Calculated properties

formula  case  method  remark  migration energy for exchange with a neighbouring Ru vacancy [eV]
Nb_Ru substitutional defect in amorphous Ru50Ti50  site-averaged  r2SCAN meta-GGA  not checked against measurements; a learned potential made the glass; only 2 sites gave a value; sites were chosen for an easy hop of the host's atom  0.55